Calculated properties

DFT-HSE06 run on Y2Co2Cu (Immm), on the lattice of Y2Ir2Cu finished: magnetization M = 0.45 μ_B/atom
optB88-vdW run on Fe2CoPtNi2 (No. 99) finished: magnetization M = 1.43 μ_B/atom
DFT-PBEsol run on VGeO4 (No. 82), -1% uniaxial strain along [001] finished: magnetization M = 0.17 μ_B/atom
DFT-PBEsol run on CoNiCu10 (No. 12) finished: magnetization M = 0.11 μ_B/atom
OFR2 run on WMn2Ga (No. 225) finished: magnetization M = 0.24 μ_B/atom
DFT-PBEsol run on SrCrF6 (No. 148) (remark: doubtful: it relaxed to a cell whose proportions differ from the given one's by over 8%) finished: magnetization M = 0.25 μ_B/atom
DFT-r2SCAN run on ScTi (No. 164), 2 + 2 superlattice (remark: doubtful) finished: magnetization M = 0.33 μ_B/atom
LAK run on Mn2AlB2 MAB phase (No. 65) finished: magnetization M = 0.93 μ_B/atom